1. Sm2AlCrO6 [P2_1/c]: r²SCAN+U (remark: 4f moments left out) largest atomic moment 2.40 μB, magnetisation 0.00 T, lead of parallel spins over the best other order -1 meV per magnetic atom
2. CaNi5Pt42 [P-3m1]: r2SCAN largest atomic moment 1.27 μB, magnetisation 0.26 T, size of the spin polarisation at Fermi level 22 %, lead of parallel spins over the best other order 17 meV per magnetic atom